Task: estimate the r2SCAN result for Rb2NbBr6 (C2/m).
Answer: D(E) averaged from about 0.2 eV below to about 0.2 eV above EF 1.120 states/eV per atom

Q: What does TM give for RhPtAgAl (F-43m)?
A: The D(E) averaged from about 0.2 eV below to about 0.2 eV above EF is 0.616 states/eV per atom and the mean carrier speed at the Fermi energy is 4.263 10⁵ m/s.